Simulation summary

| crystal | space group | theory | remark | result |
|---|---|---|---|---|
| AgAl₃As₂Se₂ | P4̄m2 | r²SCAN | signs depend on the cell's orientation | electronic term of the EO tensor element r51 -1.04 pm/V; electronic term of the EO tensor element r13 -1.06 pm/V |
| Mg₃GeTe₄ | I4̄2m | r2SCAN and r2SCAN+rVV10 | signs depend on the cell's orientation | electronic term of the EO tensor element r41 -0.46 pm/V; electronic term of the EO tensor element r63 -0.44 pm/V |
| SnP₂Se₃S₃ | R3 | r2SCAN and r2SCAN+rVV10 | signs depend on the cell's orientation | electronic term of the EO tensor element r33 4.31 pm/V; electronic term of the EO tensor element r22 -3.24 pm/V; electronic term of the EO tensor element r11 -2.13 pm/V; electronic term of the EO tensor element r13 -0.21 pm/V; electronic term of the EO tensor element r51 -0.35 pm/V; electronic term of the EO tensor element r41 0.00 pm/V |
| sulvanite-type Cu₃TaS₄ | P4̄3m | r²SCAN | signs depend on the cell's orientation | electronic term of the EO tensor element r41 0.79 pm/V |
| CaTaO₂N | Pmc2₁ | r²SCAN | signs depend on the cell's orientation | electronic term of the EO tensor element r33 2.01 pm/V; electronic term of the EO tensor element r23 0.46 pm/V; electronic term of the EO tensor element r13 0.54 pm/V; electronic term of the EO tensor element r42 0.38 pm/V; electronic term of the EO tensor element r51 0.38 pm/V |
| TaRuAs | F4̄3m | r²SCAN | signs depend on the cell's orientation | electronic term of the EO tensor element r41 0.41 pm/V |
| Mg2ZnO3 | Cmc21 | r²SCAN | signs depend on the cell's orientation | electronic term of the EO tensor element r33 1.58 pm/V; electronic term of the EO tensor element r13 -0.48 pm/V; electronic term of the EO tensor element r23 -0.43 pm/V; electronic term of the EO tensor element r51 -0.47 pm/V; electronic term of the EO tensor element r42 -0.42 pm/V |
| wurtz-kesterite Ag₂ZnSiS₄ | - | r²SCAN | signs depend on the cell's orientation | electronic term of the EO tensor element r11 1.54 pm/V; electronic term of the EO tensor element r21 -0.64 pm/V; electronic term of the EO tensor element r62 -0.61 pm/V; electronic term of the EO tensor element r53 -0.58 pm/V; electronic term of the EO tensor element r31 -0.59 pm/V; electronic term of the EO tensor element r23 0.61 pm/V |
| ZnAl2Se3S | P1 | r²SCAN | signs depend on the cell's orientation | electronic term of the EO tensor element r41 1.67 pm/V; electronic term of the EO tensor element r52 1.67 pm/V; electronic term of the EO tensor element r63 1.67 pm/V; electronic term of the EO tensor element r51 -0.22 pm/V; electronic term of the EO tensor element r43 0.18 pm/V; electronic term of the EO tensor element r42 0.15 pm/V |
| AgCu₂VSe₄ | P4̄2m | r²SCAN | signs depend on the cell's orientation | electronic term of the EO tensor element r63 0.13 pm/V; electronic term of the EO tensor element r41 0.14 pm/V |
| gamma-KNO₃ | - | r²SCAN | signs depend on the cell's orientation | electronic term of the EO tensor element r22 -1.15 pm/V; electronic term of the EO tensor element r13 0.13 pm/V; electronic term of the EO tensor element r33 0.23 pm/V; electronic term of the EO tensor element r51 0.18 pm/V |
| ordered Sn₀.₂₅Ge₀.₇₅Se | Pm | r2SCAN and r2SCAN+rVV10 | signs depend on the cell's orientation | electronic term of the EO tensor element r33 0.45 pm/V; electronic term of the EO tensor element r11 -1.06 pm/V; electronic term of the EO tensor element r51 0.42 pm/V; electronic term of the EO tensor element r13 0.40 pm/V; electronic term of the EO tensor element r62 -1.48 pm/V; electronic term of the EO tensor element r53 -0.06 pm/V |
| Ag2B2SeS3 | C2 | r²SCAN | signs depend on the cell's orientation | electronic term of the EO tensor element r32 -1.47 pm/V; electronic term of the EO tensor element r61 0.81 pm/V; electronic term of the EO tensor element r12 0.86 pm/V; electronic term of the EO tensor element r43 -1.57 pm/V; electronic term of the EO tensor element r63 -0.73 pm/V; electronic term of the EO tensor element r52 -0.66 pm/V |
| MgGa₂Te₄ | I4̄2m | r2SCAN and r2SCAN+rVV10 | signs depend on the cell's orientation | electronic term of the EO tensor element r63 3.97 pm/V; electronic term of the EO tensor element r41 4.28 pm/V |
| Cd₄TeSeS₂ | I4̄2m | r2SCAN and r2SCAN+rVV10 | signs depend on the cell's orientation | electronic term of the EO tensor element r41 -2.60 pm/V; electronic term of the EO tensor element r63 -2.59 pm/V |
| SrSnTeO6 | P312 | r²SCAN | signs depend on the cell's orientation | electronic term of the EO tensor element r22 -0.17 pm/V; electronic term of the EO tensor element r41 0.00 pm/V |
| C₆H₆CaCl₂N₂O | Pc | r2SCAN and r2SCAN+rVV10 | signs depend on the cell's orientation | electronic term of the EO tensor element r33 -0.67 pm/V; electronic term of the EO tensor element r62 -0.21 pm/V; electronic term of the EO tensor element r31 0.21 pm/V; electronic term of the EO tensor element r53 0.17 pm/V; electronic term of the EO tensor element r42 0.13 pm/V; electronic term of the EO tensor element r51 0.07 pm/V |
| C3H5NO2SZn | P212121 | r2SCAN and r2SCAN+rVV10 | signs depend on the cell's orientation | electronic term of the EO tensor element r41 -0.19 pm/V; electronic term of the EO tensor element r52 -0.19 pm/V; electronic term of the EO tensor element r63 -0.20 pm/V |
| LaAgTa₂O₇ | I4̄m2 | r²SCAN | signs depend on the cell's orientation | electronic term of the EO tensor element r51 0.31 pm/V; electronic term of the EO tensor element r13 0.32 pm/V |
| TiRhAs | F4̄3m | r²SCAN | signs depend on the cell's orientation | electronic term of the EO tensor element r41 0.56 pm/V |
| Ca₂BiVO₆ | Cmc2₁ | r²SCAN | signs depend on the cell's orientation | electronic term of the EO tensor element r13 0.45 pm/V; electronic term of the EO tensor element r23 0.45 pm/V; electronic term of the EO tensor element r33 -0.88 pm/V; electronic term of the EO tensor element r42 0.39 pm/V; electronic term of the EO tensor element r51 0.38 pm/V |
| Nb₁₂MoO₃₃ | P1 | r²SCAN | signs depend on the cell's orientation | electronic term of the EO tensor element r31 -0.11 pm/V; electronic term of the EO tensor element r41 0.02 pm/V; electronic term of the EO tensor element r62 0.11 pm/V; electronic term of the EO tensor element r53 -0.11 pm/V; electronic term of the EO tensor element r21 0.11 pm/V; electronic term of the EO tensor element r11 -0.01 pm/V |
| SrCaZnAs2 | Cmc21 | r2SCAN and r2SCAN+rVV10 | signs depend on the cell's orientation | electronic term of the EO tensor element r23 -0.31 pm/V; electronic term of the EO tensor element r13 0.00 pm/V; electronic term of the EO tensor element r33 -0.74 pm/V; electronic term of the EO tensor element r42 -0.30 pm/V; electronic term of the EO tensor element r51 0.00 pm/V |
| NbFeSb half-Heusler | - | r²SCAN | signs depend on the cell's orientation | electronic term of the EO tensor element r41 -1.03 pm/V |
| BaSi4O9 | P321 | r²SCAN | signs depend on the cell's orientation | electronic term of the EO tensor element r11 0.21 pm/V; electronic term of the EO tensor element r41 0.00 pm/V |
| BaSi₆N₈ | Imm2 | r²SCAN | signs depend on the cell's orientation | electronic term of the EO tensor element r33 0.99 pm/V; electronic term of the EO tensor element r23 -0.16 pm/V; electronic term of the EO tensor element r42 -0.15 pm/V; electronic term of the EO tensor element r51 -0.14 pm/V; electronic term of the EO tensor element r13 -0.14 pm/V |
| Zn₂Mo₃O₈ | P6₃mc | r2SCAN and r2SCAN+U | signs depend on the cell's orientation | electronic term of the EO tensor element r51 1.42 pm/V; electronic term of the EO tensor element r13 0.91 pm/V; electronic term of the EO tensor element r33 -0.48 pm/V |
| BaSrSi₄O₄N₄ | P1 | r²SCAN | signs depend on the cell's orientation | electronic term of the EO tensor element r53 -0.12 pm/V; electronic term of the EO tensor element r62 0.12 pm/V; electronic term of the EO tensor element r21 0.12 pm/V; electronic term of the EO tensor element r31 -0.12 pm/V; electronic term of the EO tensor element r51 0.18 pm/V; electronic term of the EO tensor element r13 0.19 pm/V |
| MgAl₂TeSe₃ | P1 | r2SCAN and r2SCAN+rVV10 | signs depend on the cell's orientation | electronic term of the EO tensor element r41 -1.77 pm/V; electronic term of the EO tensor element r52 -1.78 pm/V; electronic term of the EO tensor element r63 -1.83 pm/V; electronic term of the EO tensor element r11 -0.51 pm/V; electronic term of the EO tensor element r53 -0.51 pm/V; electronic term of the EO tensor element r23 -0.57 pm/V |
| LaCoSeO₆ | P312 | r2SCAN and r2SCAN+U | signs depend on the cell's orientation | electronic term of the EO tensor element r22 -0.53 pm/V; electronic term of the EO tensor element r41 0.00 pm/V |
| ZnBeSe₂ | I4̄2d | r²SCAN | signs depend on the cell's orientation | electronic term of the EO tensor element r63 -1.20 pm/V; electronic term of the EO tensor element r41 -1.23 pm/V |
| Ba₃B₆O₁₁F₂ | P2₁ | r²SCAN | signs depend on the cell's orientation | electronic term of the EO tensor element r22 -0.63 pm/V; electronic term of the EO tensor element r61 0.45 pm/V; electronic term of the EO tensor element r12 0.45 pm/V; electronic term of the EO tensor element r32 0.26 pm/V; electronic term of the EO tensor element r63 0.32 pm/V; electronic term of the EO tensor element r41 0.32 pm/V |